Computed values

The (100) face of gallium aluminum nitride (GaAl2N3) [#119] (7.8 Å slab) was studied in HSE, where its E_vac − E_CBM equals 2.95 eV.
A sheet of InGeTe3 [P-31m] (4 layers) was studied in rVV10, where its E_vac − E_CBM equals 5.09 eV.